With HSE06 with r²SCAN's spin-orbit shift, we obtain for a bilayer with PtSeTe on top of WSe2 a calculated band gap Eg of the bottom layer of 1.720 eV and a calculated band gap Eg of the top layer of 1.131 eV.